With HSE06 ΔSCF on r2SCAN geometries, we obtain for an In atom (with a share of the trapped electrons; neighbours O at 2.11, 2.12 and 2.13 Å; nearest metal In at 2.68 Å; 2.64 Å from the defect) at an O vacancy holding one H (charge -1; as H on metal; the missing O was bonded to 1 In, 1 Ga and 1 Zn; nearest metals Ga at 1.8 Å, Zn at 1.9 Å, In at 2.6 Å, Ga at 2.8 Å and Ga at 3.4 Å) in InGaZnO$_4$ (amorphous, low density, 5.53 g/cm³) (remark: not checked against measurements; a learned potential made the glass; metals trap two of the electrons, and in HSE06 such forms are almost never as stable as charge +1; without the cell's charged background, about 0.2 eV higher per unit of positive charge) a ΔBE(In 3d) relative to the In mean in the defect-free film of 0.07 eV.

Calculations on an In atom (neighbours O at 2.15, 2.17, 2.19 and 2.24 Å; H at 1.80 Å; nearest metal Zn at 2.96 Å; 1.8 Å from the defect) at interstitial H (charge -1; as H on metal; nearest metals In at 1.8 Å, Zn at 2.3 Å, Zn at 2.7 Å, Zn at 2.9 Å and Zn at 3.0 Å) in amorphous In-Zn oxide (In:Zn = 1:1) with r2SCAN ΔSCF (remark: not checked against measurements; a learned potential made the glass; usually not the lowest form at this charge; includes a lasting rearrangement of the glass; without the cell's charged background, about 0.2 eV higher per unit of positive charge) yield a ΔBE(In 3d) relative to the In mean in the defect-free film of -0.29 eV.

With LAK ΔSCF on r2SCAN geometries, we obtain for an In atom (with a share of the trapped electrons; neighbours O at 2.07, 2.14, 2.16 and 2.21 Å; nearest metal Ga at 2.68 Å; 2.1 Å from the defect) at an O vacancy holding one H (charge -1; as H on metal; the missing O was bonded to 1 In and 2 Ga; nearest metals Ga at 1.8 Å, Ga at 1.8 Å, In at 2.1 Å, Ga at 3.6 Å and Ga at 3.6 Å) in a-InGaZnO (In:Ga:Zn = 2:3:1) (remark: not checked against measurements; a learned potential made the glass; it may ionize in a larger cell; metals trap two of the electrons, and in HSE06 such forms are almost never as stable as charge +1; without the cell's charged background, about 0.2 eV higher per unit of positive charge) a ΔBE(In 3d) relative to the In mean in the defect-free film of -0.64 eV.

Calculations on an In atom (neighbours O at 2.05, 2.05, 2.11, 2.28 and 2.31 Å; nearest metal Zn at 3.06 Å; 2.58 Å from the defect) at an O vacancy (charge +2; the missing O was bonded to 2 In and 1 Zn; nearest metals In at 2.1 Å, Zn at 2.2 Å, In at 2.6 Å, In at 3.3 Å and In at 3.4 Å) in a-InGaZnO (In:Ga:Zn = 10:1:1) with HSE06 ΔSCF on r2SCAN geometries (remark: not checked against measurements; a learned potential made the glass; without the cell's charged background, about 0.2 eV higher per unit of positive charge) yield a ΔBE(In 3d) relative to the In mean in the defect-free film of 0.21 eV.

Calculations on an In atom (neighbours O at 2.06, 2.12, 2.14, 2.14 and 2.17 Å; nearest metal Ga at 2.87 Å; 2.61 Å from the defect) at interstitial H (charge +1; as a hydroxyl; nearest metals Zn at 2.5 Å, In at 2.6 Å, In at 2.9 Å, In at 3.1 Å and Ga at 3.2 Å) in a-InGaZnO (In:Ga:Zn = 4:2:3) with HSE06 ΔSCF on r2SCAN geometries (remark: not checked against measurements; a learned potential made the glass; without the cell's charged background, about 0.2 eV higher per unit of positive charge) yield a ΔBE(In 3d) relative to the In mean in the defect-free film of 0.42 eV.

With HSE06 ΔSCF on r2SCAN geometries, we obtain for an In atom (neighbours O at 2.08, 2.10, 2.14, 2.18 and 2.41 Å; nearest metal Zn at 3.23 Å; 2.12 Å from the defect) at an O vacancy (charge +2; the missing O was bonded to 1 In, 1 Ga and 1 Zn; nearest metals Ga at 1.9 Å, In at 2.1 Å, Zn at 2.3 Å, Zn at 3.2 Å and Zn at 3.3 Å) in a-InGaZnO (In:Ga:Zn = 1:1:4) (remark: not checked against measurements; a learned potential made the glass; includes a lasting rearrangement of the glass; without the cell's charged background, about 0.2 eV higher per unit of positive charge) a ΔBE(In 3d) relative to the In mean in the defect-free film of 0.55 eV.

With LAK ΔSCF on r2SCAN geometries, we obtain for an In atom (neighbours O at 2.03, 2.13, 2.22 and 2.24 Å; H at 1.85 Å; nearest metal Ga at 2.85 Å; 1.85 Å from the defect) at an O vacancy holding one H (charge -1; as H on metal; the missing O was bonded to 1 In, 1 Ga and 2 Zn; nearest metals Zn at 2.0 Å, In at 2.1 Å, Zn at 2.3 Å, Ga at 2.4 Å and Zn at 2.9 Å) in a-InGaZnO (In:Ga:Zn = 5:1:6) (remark: not checked against measurements; a learned potential made the glass; it may ionize in a larger cell; metals trap two of the electrons, and in HSE06 such forms are almost never as stable as charge +1; without the cell's charged background, about 0.2 eV higher per unit of positive charge) a ΔBE(In 3d) relative to the In mean in the defect-free film of -0.22 eV.

Calculations on W on In's site next to interstitial O in bixbyite In2O3 (Ia-3) (charge +3, on the In site with 6 O at 2.13 to 2.23 Å, atom: In with 6 O at 2.08 to 2.39 Å, 3.4 Å from the defect) with PBEsol ΔSCF on r2SCAN geometries (remark: such values missed their lab check, which had only other elements) yield an indium 3d core-electron binding energy minus its value at the same site in the defect-free lattice of 1.20 eV and an In 3d core-level shift with respect to the site-averaged pristine bulk value of 1.22 eV.

With HSE06 ΔSCF on r2SCAN geometries, we obtain for an In atom (neighbours O at 2.12, 2.13, 2.18, 2.22 and 2.28 Å; H at 1.95 Å; nearest metal Ga at 2.95 Å; 1.95 Å from the defect) at an O vacancy holding two H (charge 0; as two H on metals; the missing O was bonded to 4 In; nearest metals In at 2.1 Å, In at 2.2 Å, In at 2.6 Å, In at 2.6 Å and In at 3.5 Å) in a-InGaO (In:Ga = 2:1) (remark: not checked against measurements; a learned potential made the glass) a ΔBE(In 3d) relative to the In mean in the defect-free film of 0.18 eV.

Calculations on an In atom (with a share of the trapped electrons; neighbours O at 2.09, 2.16, 2.26 and 2.30 Å; nearest metal Ga at 2.59 Å; 3.62 Å from the defect) at an O vacancy holding one H (charge -1; as H on metal; the missing O was bonded to 2 Ga and 1 Zn; nearest metals Zn at 1.7 Å, Ga at 1.8 Å, Ga at 2.6 Å, Zn at 2.9 Å and In at 3.2 Å) in a-InGaZnO (In:Ga:Zn = 2:1:2) with LAK ΔSCF on r2SCAN geometries (remark: not checked against measurements; a learned potential made the glass; it may ionize in a larger cell; metals trap two of the electrons, and in HSE06 such forms are almost never as stable as charge +1; includes a lasting rearrangement of the glass; without the cell's charged background, about 0.2 eV higher per unit of positive charge) yield a ΔBE(In 3d) relative to the In mean in the defect-free film of -0.29 eV.

With LAK ΔSCF on r2SCAN geometries, we obtain for an In atom (with a share of the trapped electrons; neighbours O at 2.09, 2.18, 2.24 and 2.36 Å; nearest metal In at 2.98 Å; 1.72 Å from the defect) at an O vacancy (charge 0; the missing O was bonded to 3 In; nearest metals In at 1.7 Å, In at 1.9 Å, In at 2.6 Å, Ga at 3.4 Å and Ga at 3.5 Å) in a-InGaO (In:Ga = 1:1) (remark: not checked against measurements; a learned potential made the glass) a ΔBE(In 3d) relative to the In mean in the defect-free film of -0.20 eV.

With r2SCAN ΔSCF on HSE06 geometries, we obtain for an In atom (bonded to 4 As at 2.62 Å; 2.2 Å into the In0.5Ga0.5As from the interface) in a stack of coherent epitaxial film of In$_{0.5}$Al$_{0.5}$As on the (001) surface of In$_{0.5}$Ga$_{0.5}$As (remark: atoms' shifts narrowly missed their lab check; one small model of the interface; the alloy is an ordered stand-in) an In 3d binding energy shift relative to the average inside the In$_{0.5}$Ga$_{0.5}$As layer of 0.03 eV.

Calculations on an In atom (with a share of the trapped electrons; neighbours O at 2.09, 2.18, 2.25 and 2.35 Å; nearest metal In at 2.94 Å; 1.82 Å from the defect) at an O vacancy (charge 0; the missing O was bonded to 2 In and 1 Ga; nearest metals In at 1.6 Å, In at 1.8 Å, Ga at 2.8 Å, In at 3.2 Å and In at 3.9 Å) in a-InGaZnO (In:Ga:Zn = 4:1:1) with r2SCAN ΔSCF (remark: not checked against measurements; a learned potential made the glass; includes a lasting rearrangement of the glass) yield a ΔBE(In 3d) relative to the In mean in the defect-free film of -0.59 eV.

Calculations on an In atom (neighbours O at 2.04, 2.12, 2.23 and 2.28 Å; H at 1.86 Å; nearest metal Zn at 3.09 Å; 1.86 Å from the defect) at an O vacancy holding two H (charge 0; as two H on metals; the missing O was bonded to 3 In and 1 Zn; nearest metals In at 1.9 Å, In at 2.5 Å, In at 2.5 Å, Zn at 2.6 Å and In at 3.6 Å) in a-InGaZnO (In:Ga:Zn = 5:1:3) with r2SCAN ΔSCF (remark: not checked against measurements; a learned potential made the glass) yield a ΔBE(In 3d) relative to the In mean in the defect-free film of 0.30 eV.

Calculations on an In atom (with a share of the trapped electrons; neighbours O at 2.16, 2.19, 2.29 and 2.33 Å; nearest metal In at 2.81 Å; 3.61 Å from the defect) at interstitial H (charge -1; as a hydroxyl; nearest metals In at 2.5 Å, Zn at 2.7 Å, In at 2.7 Å, In at 2.8 Å and In at 3.1 Å) in a-InGaZnO (In:Ga:Zn = 3:1:1) with HSE06 ΔSCF on r2SCAN geometries (remark: not checked against measurements; a learned potential made the glass; it may ionize in a larger cell; metals trap two of the electrons, and in HSE06 such forms are almost never as stable as charge +1; includes a lasting rearrangement of the glass; without the cell's charged background, about 0.2 eV higher per unit of positive charge) yield a ΔBE(In 3d) relative to the In mean in the defect-free film of -0.56 eV.

With LAK ΔSCF on r2SCAN geometries, we obtain for an In atom (with a share of the trapped electrons; neighbours O at 2.07, 2.12, 2.15 and 2.21 Å; nearest metal Zn at 2.84 Å; 2.03 Å from the defect) at an O vacancy (charge 0; the missing O was bonded to 2 In and 2 Zn; nearest metals Zn at 1.6 Å, In at 2.0 Å, Zn at 2.2 Å, In at 2.6 Å and Zn at 2.7 Å) in a-InZnO (In:Zn = 1:3) (remark: not checked against measurements; a learned potential made the glass; it may ionize in a larger cell) a ΔBE(In 3d) relative to the In mean in the defect-free film of -0.40 eV.

Calculations on an In atom (neighbours O at 2.11, 2.12, 2.12, 2.19, 2.30 and 2.33 Å; nearest metal Zn at 3.17 Å) in a-InGaZnO (In:Ga:Zn = 3:1:2) (defect-free, quenched sample 3) with HSE06 ΔSCF on r2SCAN geometries (remark: not checked against measurements; a learned potential made the glass) yield a ΔBE(In 3d) relative to the In mean in the defect-free film of -0.35 eV.

With LAK ΔSCF on r2SCAN geometries, we obtain for an In atom (with a share of the trapped electrons; neighbours O at 2.05, 2.12 and 2.16 Å; nearest metal Ga at 2.69 Å; 1.92 Å from the defect) at an O vacancy (charge 0; the missing O was bonded to 1 In, 1 Ga and 1 Zn; nearest metals Ga at 1.5 Å, In at 1.9 Å, Zn at 2.5 Å, Ga at 3.4 Å and Zn at 3.5 Å) in a-InGaZnO (In:Ga:Zn = 2:1:1) (remark: not checked against measurements; a learned potential made the glass) a ΔBE(In 3d) relative to the In mean in the defect-free film of -0.31 eV.

Calculations on an In atom (with a share of the trapped electrons; neighbours O at 2.11, 2.14, 2.15, 2.31 and 2.51 Å; nearest metal In at 2.92 Å; 2.91 Å from the defect) at interstitial H (charge -1; as a hydroxyl; nearest metals Ga at 2.4 Å, Zn at 2.6 Å, In at 2.8 Å, In at 2.9 Å and Ga at 3.2 Å) in a-InGaZnO (In:Ga:Zn = 1:4:1) with HSE06 ΔSCF on r2SCAN geometries (remark: not checked against measurements; a learned potential made the glass; metals trap two of the electrons, and in HSE06 such forms are almost never as stable as charge +1; without the cell's charged background, about 0.2 eV higher per unit of positive charge) yield a ΔBE(In 3d) relative to the In mean in the defect-free film of -0.70 eV.

Calculations on an In atom (bonded to 4 As at 2.65 to 2.68 Å; 2.6 Å into the In0.5Ga0.5As from the interface) in a stack of Al$_2$O$_3$/In$_{0.5}$Ga$_{0.5}$As(110) stack with r2SCAN ΔSCF on HSE06 geometries (remark: atoms' shifts narrowly missed their lab check; one small model of the interface; the alloy is an ordered stand-in) yield an In 3d binding energy shift relative to the average inside the In$_{0.5}$Ga$_{0.5}$As layer of 0.02 eV.

Calculations on an In atom (with a share of the trapped electrons; neighbours O at 2.04, 2.10 and 2.13 Å; nearest metal Ga at 2.50 Å; 3.95 Å from the defect) at interstitial H (charge -1; as a hydroxyl; nearest metals Ga at 2.5 Å, Ga at 2.5 Å, In at 2.5 Å, In at 2.6 Å and In at 2.7 Å) in amorphous In-Ga oxide (In:Ga = 3:1) with HSE06 ΔSCF on r2SCAN geometries (remark: not checked against measurements; a learned potential made the glass; metals trap two of the electrons, and in HSE06 such forms are almost never as stable as charge +1; without the cell's charged background, about 0.2 eV higher per unit of positive charge) yield a ΔBE(In 3d) relative to the In mean in the defect-free film of -0.35 eV.

Calculations on an In atom (neighbours O at 2.08, 2.13, 2.22 and 2.22 Å; H at 1.84 Å; nearest metal Zn at 2.97 Å; 1.84 Å from the defect) at an O vacancy holding one H (charge +1; as H on metal; the missing O was bonded to 4 In; nearest metals In at 2.0 Å, In at 2.2 Å, In at 2.8 Å, In at 3.0 Å and In at 3.6 Å) in a-InZnO (In:Zn = 5:1) with r2SCAN ΔSCF (remark: not checked against measurements; a learned potential made the glass; without the cell's charged background, about 0.2 eV higher per unit of positive charge) yield a ΔBE(In 3d) relative to the In mean in the defect-free film of 0.44 eV.

With r2SCAN ΔSCF, we obtain for a vacancy of As next to interstitial H in CuAu-I ordered InGaAs2 (P-4m2) (In and Ga in alternate (001) planes (the real alloy is mostly random), charge +2, atom: In with 1 H at 2.02 Å and 3 As at 2.61 to 2.66 Å, 2.0 Å from the defect) (remark: such values missed their lab check, which had only other elements; one k-point can split like atoms by about 0.3 eV) an In 3d core-level shift (CLS) referenced to the ideal bulk crystal of 0.67 eV, an initial-state In 3d binding-energy shift with respect to the pristine crystal of 0.69 eV and a final-state relaxation contribution to the In 3d BE shift from the perfect-lattice value of -0.02 eV.

With PBEsol ΔSCF on r2SCAN geometries, we obtain for the complex formed by Hf-site In and the O vacancy in monoclinic HfO$_2$ (#14) (charge +1, on the O site with 3 Hf at 2.04 to 2.14 Å, atom: In with 6 O at 2.09 to 2.27 Å, part of the defect) (remark: such values missed their lab check, which had only other elements) a ΔE$_B$(In 3d) relative to In_Hf (q = -1) of 0.80 eV.

With r2SCAN ΔSCF on HSE06 geometries, we obtain for an In atom (bonded to 4 O at 2.06 to 2.12 Å; 2.5 Å from the defect's centre; 0.4 Å into the amorphous Al2O3 from the interface) at an O vacancy (charge +2; 2.0 Å into the amorphous Al2O3 from the interface) in a stack of amorphous Al2O3 on amorphous InGaZnO4 (remark: atoms' shifts narrowly missed their lab check; one small model of the interface; includes a wider rearrangement of the stack; not converged with the cell's size) an In 3d core-level shift relative to the same atom in the defect-free structure of 0.55 eV.